Simulation summary

Within r²SCAN, an O atom (bonded to 1 In and 2 Zn; 3.49 Å from the defect) at an O vacancy (charge 0; the missing O was bonded to 1 In and 2 Zn; nearest metals In at 2.0 Å, Zn at 2.2 Å, Zn at 2.6 Å, Ga at 3.1 Å and Ga at 3.3 Å) in a-InGaZnO4 at a low density of 4.75 g/cm³ (remark: such values missed their lab check; a learned potential made the glass; includes a lasting rearrangement of the glass) is found to have a ¹⁷O NMR quadrupolar coupling parameter C_Q of 6.09 MHz and a η_Q of 0.10.